Calculated properties

NiTi2 [Fm-3m, no. 225], (111) surface plane, film thickness 16.9 Å by GGA-PBE => average DOS within approximately ±0.2 eV of the Fermi level 1.783 states/eV per atom
indium monobismuthide [P4/nmm, no. 129], (100) surface plane, film thickness 9.8 Å by GGA-PBEsol => surface energy 0.49 J/m^2